First-principles data

Task: estimate the HSE06 result for CdAg2SiTeSe3 (space group P1, triclinic).
Answer: calculated E_g (direct) 1.76 eV and calculated fundamental gap including spin–orbit effects 1.63 eV

Q: What does r2SCAN give for Bi3SmO6 (space group R-3, rhombohedral)?
A: The cell volume per atom is 17.8 Å³ per atom.

Task: estimate the r2SCAN+rVV10 result for Hf2ScSb (space group I-4, tetragonal).
Answer: weighted surface energy γ̄ (Wulff shape) 1.643 J m⁻², largest {hkl} Wulff area fraction 31 %, equilibrium crystal shape (ECS) flatness 1, elongation ratio of the Wulff shape 1.09, sphericity of the equilibrium crystal shape 0.96 and formation energy of a 5 nm nanoparticle -0.253 eV/atom

Q: What does r2SCAN give for Ta2Ge (space group I4/mmm, tetragonal)?
A: The net spin moment is 0.00 Bohr magnetons per atom.

Q: What does r2SCAN give for Ag3Pd6Ge (space group P21/m, monoclinic)?
A: The crystal density is 10.98 g/cc, the energy relative to competing phases is 19 meV per atom, the cohesive energy is 3.91 eV/atom and the total DOS at the Fermi energy is 0.38 per eV per atom.

Q: What does r2SCAN+U give for V16CoZn15O48 (space group P1, triclinic) (remark: the magnetic order is undecided)?
A: The maximum local magnetic moment is 2.46 Bohr magnetons, the magnetization is 0.26 T and the energetic preference for ferromagnetism over the lowest-lying alternative ordering is 0.0 meV per magnetic atom.

Q: What does r2SCAN+U give for TaNiLaSrO6 (space group Cm, monoclinic)?
A: The maximum local magnetic moment is 1.71 Bohr magnetons, the magnetization is 0.04 T and the energetic preference for ferromagnetism over the lowest-lying alternative ordering is -37 meV per magnetic atom.

Task: estimate the r2SCAN+rVV10 result for CdTl2Te2 (space group P21/c, monoclinic).
Answer: cell volume per atom 33.1 Å³ per atom

Q: What does r2SCAN give for a (1 0 -1)-oriented surface of WNb12Bi3O36 (space group P1, triclinic)?
A: The specific surface energy is 1.18 J m⁻².

Q: What does HSE06 give for Cr2GeO5 (space group Cmcm)?
A: The formation energy from the elements is -2.03 eV/atom.

Task: estimate the r2SCAN result for high-temperature barium germanate.
Answer: cell volume per atom 17.1 Å³ per atom

Q: What does r2SCAN+rVV10 give for a (1 0 0)-oriented surface of TiZr4SiSb2 (space group I4/mcm, tetragonal)?
A: The WF is 4.05 eV.

Q: What does r2SCAN give for KLuMgSe3 (space group Cmcm)?
A: The net spin moment is 0.00 Bohr magnetons per atom.

Q: What does r2SCAN give for BeFe2Si (space group I4/mmm, tetragonal)?
A: The crystal density is 6.24 g/cc, the energy relative to competing phases is 73 meV per atom, the cohesive energy is 4.62 eV/atom and the total DOS at the Fermi energy is 0.54 per eV per atom.

Task: estimate the r2SCAN result for Pd6Sr2Ge (space group C2/m, monoclinic).
Answer: bulk modulus 101 GPa

Q: What does r2SCAN give for BaSr3Ti4O12 (space group P4/mmm)?
A: The formation energy from the elements is -3.44 eV/atom.

Task: estimate the PBEsol result for Ga3Pd5 (space group Pbam, orthorhombic).
Answer: G-modulus 45 GPa and Young's modulus 124 GPa

Task: estimate the r2SCAN result for Ca2PdIn8 (space group P4/mmm).
Answer: formation energy from the elements -0.44 eV/atom

Q: What does PBEsol give for a (10-12)-oriented surface of CrGe2 (space group P6222, hexagonal) (ISPIN = 1) (remark: may be polar)?
A: The specific surface energy is 1.50 J m⁻².

Task: estimate the r2SCAN result for Y5MgAl3 (space group P63/mcm).
Answer: cell volume per atom 25.8 Å³ per atom

Q: What does r2SCAN give for a dilute Al solute in MnP-type PdGe (space group Pnma)?
A: The Al solution enthalpy is -0.94 eV, the ΔH_sol(Al) at saturation is 0.18 eV and the misfit volume of Al is -1.9 Å^3.

Task: estimate the G0W0 from r2SCAN result for BaSi6N8 (space group Imm2, orthorhombic).
Answer: calculated E_g^QP (G₀W₀) 5.23 eV

Q: What does a search for hops corrected in HSE06 (with a learned potential, which alone relaxed some or all structures) give for MnGe2O6 (space group P42/mnm, tetragonal) (ion: Cu, by: interstitial, directions: 1)?
A: The HSE06 migration barrier of interstitial Cu along the lowest-energy path is 0.406 eV.

Task: estimate the r2SCAN result for PdZr5Sb3 (space group P63/mcm, hexagonal).
Answer: formation energy from the elements -0.83 eV/atom